α-quartz SiO2(10-10) with 7.6 vicinal silanols per nm², after adsorbing 6.1 HF per nm², reaction HF(g) → HF(surface, split or whole), surface area of 1.31 nm² per cell by (RPA+rSE)@PBEsol//r2SCAN+rVV10 (remark: not checked against measurements) → avg. reaction energy, zero to current coverage -0.80 eV